Simulation summary

Task: estimate the BEEF-vdW result for rock-salt LaTe.
Answer: ΔEf -1.57 eV per atom
When it is measured, the formation enthalpy is -279.2 kJ/mol, or -1.447 eV/atom (298 K, Knudsen effusion mass spectrometry).